Computed values

gas-phase reaction Ru3F15 → 3 RuF5 by r2SCAN+rVV10//PBE0-D3(BJ) (remark: not checked against measurements; a ground state's spin is unsure) => dissociation enthalpy ΔH_diss at 298 K 340.6 kJ/mol
the gas-phase reaction [Cu(NMe2)]2 → 2 Cu(NMe2) by r2SCAN-D4//PBE0-D3(BJ) (remark: not checked against measurements) => ΔH_diss(298 K) 244.1 kJ/mol
the gas-phase reaction [LaBr3]2 → 2 LaBr3 by ωB97M-V//PBE0-D3(BJ) (remark: not checked against measurements) => ΔH_diss(298 K) 199.2 kJ/mol, Gibbs free energy of reaction at 298 K and 1 bar 147 kJ/mol, Gibbs free energy of reaction at 500 K and 1 bar 108 kJ/mol, Gibbs free energy of reaction at 700 K and 1 bar 69 kJ/mol
gas-phase reaction [B(NCO)3]2 → 2 B(NCO)3 by ωB97M(2)//PBE0-D3(BJ) (remark: not checked against measurements; the dimer is a loose pair) => ΔH_diss(298 K) 17.2 kJ/mol